Computed values

formula, symmetry, case, method, remark, formation enthalpy [eV]
VCoSi, F-43m, "neutral Co_V, 24-atom cell, from the pure elements", GGA-PBEsol, -, 2.34
Nb5Se4, I4/m, "neutral V_Nb (7-fold site), 27-atom cell, Se-rich", MACE-MPA-0 (machine-learned potential), -, -0.32
ordered Hf0.5Ti0.5Si2, F222, "neutral V_Hf, 36-atom cell, from the pure elements", PET-MAD-S 1.6 (machine-learned potential), -, 3.88
α-CsCl, -, "neutral Cs_i, 32-atom cell, Cs-rich", GGA-PBEsol, -, 3.81
ZnSe, I-4m2, "neutral Zn_i, under +1.2% of biaxial strain in the (001) plane, 32-atom cell, Se-rich", GGA-PBEsol, -, 3.99
NaLiAg2Cl4, Pmm2, "neutral Ag-on-Li antisite, 32-atom cell, from the pure elements", PET-OMat-S (machine-learned potential), -, 2.62
FePd, P6_3/mmc, "neutral V_Pd, 36-atom cell, Fe-rich", PET-OMat-S (machine-learned potential), -, 1.81
ordered Ta0.25Nb0.75As0.25P0.75, Cm, "neutral V_P (site 3 of 3), 24-atom cell, from the pure elements", r²SCAN+SOC, doubtful: it includes the strain energy of another functional's geometry, 4.52
AlTaO4, P2/c, "neutral V_Ta, 24-atom cell, from the pure elements", MACE-MPA-0 (machine-learned potential), -, 16.35
Ba2ZrSnO6, P4/mmm, "neutral H_i, 30-atom cell, from the pure elements", GGA-PBEsol, -, 2.41
3R-GaSe, -, "neutral Se_i, 28-atom cell, Se-rich", SevenNet-0+D3(BJ) (machine-learned potential), -, 0.64
ZrPdSn, F-43m, "neutral O interstitial, 24-atom cell, from the pure elements", r²SCAN, -, -1.18